{"compound": "YZrN2", "space_group": "P4/mmm", "method": "HSE06", "N(E) within ~0.2 eV of EF [states/eV per atom]": 0.193, "average vF [10⁵ m/s]": 10.21}
{"compound": "FeCuN (iron copper nitride)", "space_group": "P4/nmm, no. 129", "system": "at a pressure of 4 GPa", "method": "BEEF-vdW", "N(E) within ~0.2 eV of EF [states/eV per atom]": 0.795, "spin polarisation of the electronic states near the Fermi level [%]": -49.48, "largest on-site spin moment [μ_B]": 1.934}
{"compound": "MgSc2Ta", "space_group": "Cmmm", "method": "r2SCAN+SOC", "N(E) within ~0.2 eV of EF [states/eV per atom]": 1.027, "average vF [10⁵ m/s]": 2.490}
{"compound": "intermetallic LaPdCuZn", "space_group": "R3m, no. 160", "method": "HISS", "N(E) within ~0.2 eV of EF [states/eV per atom]": 0.463, "average vF [10⁵ m/s]": 6.193, "isotropic shear modulus μ (Hill approximation) [GPa]": 28.48, "Young's modulus (Voigt–Reuss–Hill average) [GPa]": 75.79, "elastic stiffness c11 [GPa]": 128.3, "elastic stiffness c12 [GPa]": 60.25}